First-principles data

When gaseous VCp (name: (cyclopentadienyl)vanadium) is calculated with r2SCAN-D4//ωB97X-D3(BJ), the vertical ionization energy is 5.74 eV and the IP_ad is 5.68 eV.
When gaseous ScH(NHMe)2 (name: hydridobis(methylamido)scandium) is calculated with CCSD(T)//ωB97X-D3(BJ) (remark: not checked against measurements), the vertical ionization energy is 8.66 eV, the IP_ad (cation rearranges during geometry optimization) is 6.74 eV, the AEA is 0.31 eV and the vertical detachment energy of the anion is 0.61 eV.
We ran CCSD(T)//ωB97X-D3(BJ) on gaseous B(vinyl)3 (name: trivinylborane) (remark: not checked against measurements) and found that its vertical ionization energy is 10.03 eV, its IP_ad is 9.21 eV, its vertical electron affinity EA_v is 0.38 eV, its AEA is 0.62 eV and its vertical detachment energy of the anion is 0.60 eV.
We ran ωB97M-V//ωB97X-D3(BJ) on gaseous B2(OH)4 (name: tetrahydroxydiboron) and found that its vertical ionization energy is 10.91 eV.
We ran PBE0-D3(BJ)//ωB97X-D3(BJ) on gaseous MoCpCl2 (name: dichloro(cyclopentadienyl)molybdenum) (remark: not checked against measurements) and found that its vertical ionization energy is 7.56 eV, its IP_ad is 7.22 eV, its vertical electron affinity EA_v is 1.42 eV, its AEA is 1.62 eV and its vertical detachment energy of the anion is 1.79 eV.
When gaseous BI2 (name: boron diiodide) is calculated with r2SCAN-D4//ωB97X-D3(BJ) (remark: not checked against measurements), the vertical ionization energy is 7.92 eV, the vertical electron affinity EA_v is 1.00 eV, the AEA is 1.67 eV and the vertical detachment energy of the anion is 2.43 eV.
When gaseous InCl3(NMe3) (name: trichloro(trimethylamine)indium) is calculated with r2SCAN-D4//ωB97X-D3(BJ) (remark: not checked against measurements), the vertical ionization energy is 9.98 eV, the IP_ad (cation is a complex of weakly interacting fragments) is 8.67 eV, the AEA is 1.43 eV and the vertical detachment energy of the anion is 2.50 eV.
We ran r2SCAN-D4//ωB97X-D3(BJ) on gaseous SiCl3(NHMe) (name: trichloro(methylamino)silane) (remark: not checked against measurements) and found that its vertical ionization energy is 9.43 eV, its IP_ad is 8.89 eV, its AEA is 0.47 eV and its vertical detachment energy of the anion is 2.54 eV.
We ran PBE0-D3(BJ)//ωB97X-D3(BJ) on gaseous SnMeF3 (name: trifluoro(methyl)tin) (remark: not checked against measurements) and found that its vertical ionization energy is 12.36 eV, its IP_ad is 11.41 eV, its vertical electron affinity EA_v is 0.36 eV, its AEA is 1.35 eV and its vertical detachment energy of the anion is 3.04 eV.
When gaseous Co(SiCl3)(CO) (name: carbonyl(trichlorosilyl)cobalt) is calculated with r2SCAN-D4//ωB97X-D3(BJ) (remark: not checked against measurements), the vertical ionization energy is 9.02 eV, the IP_ad (cation rearranges during geometry optimization) is 7.30 eV, the vertical electron affinity EA_v is 1.91 eV, the AEA is 2.40 eV and the vertical detachment energy of the anion is 2.61 eV.
We ran ωB97M-V//ωB97X-D3(BJ) on gaseous Ru(CO)4(NH3) (name: amminetetracarbonylruthenium) (remark: not checked against measurements) and found that its vertical ionization energy is 7.68 eV, its IP_ad is 6.65 eV, its vertical electron affinity EA_v is 0.25 eV, its adiabatic electron affinity (anion is a weakly bound complex of fragments) is 1.01 eV and its vertical photodetachment energy of the anion (loosely associated fragments) is 2.50 eV.
When gaseous RuO2(OH)2 (name: dihydroxodioxoruthenium) is calculated with CCSD(T)//ωB97X-D3(BJ) (remark: not checked against measurements), the vertical ionization energy is 10.28 eV, the IP_ad is 10.16 eV, the vertical electron affinity EA_v is 1.78 eV and the AEA is 2.42 eV.
We ran CCSD(T)//ωB97X-D3(BJ) on gaseous TiF3(NH3) (name: amminetrifluorotitanium) (remark: not checked against measurements; a large triples correction) and found that its vertical ionization energy is 7.86 eV.
When gaseous Ni(C2H4)(CO) (name: carbonyl(ethylene)nickel) is calculated with PBE0-D3(BJ)//ωB97X-D3(BJ) (remark: not checked against measurements; the double hybrid and the other functionals disagree), the vertical ionization energy is 7.32 eV, the IP_ad is 6.97 eV, the AEA is 0.50 eV and the vertical detachment energy of the anion is 0.73 eV.
When gaseous WH2 (name: tungsten dihydride) is calculated with PBE0-D3(BJ)//ωB97X-D3(BJ) (remark: not checked against measurements), the vertical ionization energy is 8.41 eV, the IP_ad (cation rearranges during geometry optimization) is 8.33 eV, the vertical electron affinity EA_v is 0.59 eV, the AEA is 0.75 eV and the vertical detachment energy of the anion is 1.92 eV.
We ran PBE0-D3(BJ)//ωB97X-D3(BJ) on gaseous ZrFCl (name: chlorofluorozirconium) (remark: not a one-electron transition, so may not be a spectrum's first strong band) and found that its vertical ionization energy is 7.44 eV.
When gaseous Sn(OH)(dmap) (name: (1-dimethylamino-2-propoxo)(hydroxo)tin) is calculated with PBE0-D3(BJ)//ωB97X-D3(BJ) (remark: not checked against measurements), the vertical ionization energy is 8.05 eV and the IP_ad is 7.68 eV.
We ran PBE0-D3(BJ)//ωB97X-D3(BJ) on gaseous IrFCl (name: chlorofluoroiridium) (remark: not checked against measurements) and found that its vertical ionization energy is 10.07 eV, its IP_ad is 10.02 eV, its vertical electron affinity EA_v is 2.65 eV, its AEA is 2.73 eV and its vertical detachment energy of the anion is 2.86 eV.
We ran r2SCAN-D4//ωB97X-D3(BJ) on gaseous ZnCl2(NCMe) (name: (acetonitrile)dichlorozinc) (remark: not checked against measurements) and found that its vertical ionization energy is 9.71 eV, its IP_ad is 9.32 eV, its adiabatic electron affinity (anion is a weakly bound complex of fragments) is 1.07 eV and its vertical photodetachment energy of the anion (loosely associated fragments) is 3.00 eV.
When gaseous SCl2 (name: sulfur dichloride) is calculated with r2SCAN-D4//ωB97X-D3(BJ) (remark: not checked against measurements), the vertical ionization energy is 9.28 eV, the vertical electron affinity EA_v is 0.47 eV and the vertical detachment energy of the anion is 3.40 eV.
We ran PBE0-D3(BJ)//ωB97X-D3(BJ) on gaseous MgCp(NHMe) (name: (cyclopentadienyl)(methylamido)magnesium) (remark: not checked against measurements) and found that its vertical ionization energy is 7.38 eV and its IP_ad is 7.16 eV.
We ran ωB97M-V//ωB97X-D3(BJ) on gaseous P(CF3)2 (name: bis(trifluoromethyl)phosphorus) (remark: not checked against measurements) and found that its vertical ionization energy is 10.57 eV, its IP_ad (cation rearranges during geometry optimization) is 8.44 eV, its vertical electron affinity EA_v is 2.56 eV, its AEA is 2.84 eV and its vertical detachment energy of the anion is 3.06 eV.
When gaseous SiH2Ph (name: dihydrido(phenyl)silicon) is calculated with r2SCAN-D4//ωB97X-D3(BJ) (remark: not checked against measurements), the vertical ionization energy is 7.55 eV, the IP_ad is 6.90 eV, the vertical electron affinity EA_v is 0.99 eV, the AEA is 1.38 eV and the vertical detachment energy of the anion is 1.83 eV.
We ran r2SCAN-D4//ωB97X-D3(BJ) on gaseous TiCl4(PMe3) (name: tetrachloro(trimethylphosphine)titanium) (remark: not checked against measurements) and found that its vertical ionization energy is 8.78 eV, its IP_ad is 8.02 eV, its vertical electron affinity EA_v is 1.64 eV, its AEA is 2.15 eV and its vertical detachment energy of the anion is 2.40 eV.